First-principles data

Task: estimate the r2SCAN+rVV10 result for a (001)-oriented polar orthorhombic Hf0.5Zr0.5O2 film (space group Pca2_1) between two short-circuited RuAl(110) electrodes (8 cation planes thick, ordered alloy, CsCl-type RuAl strained to fit the film, abrupt single-domain model, polarization counted from cubic fluorite, at the interface that the polarization points toward) (remark: not checked against measurements; the film reconstructed here).
Answer: number of contacts from film Zr to electrode Ru, normalized by interface area 7.6 per nm², shortest Zr(film)–Ru(electrode) distance 2.48 angstrom, average Zr–Ru contact length (Zr in the film, Ru in the electrode) 3.02 angstrom, number of contacts from film Hf to electrode Ru, normalized by interface area 7.6 per nm², shortest Hf(film)–Ru(electrode) distance 2.58 angstrom and average Hf–Ru contact length (Hf in the film, Ru in the electrode) 3.10 angstrom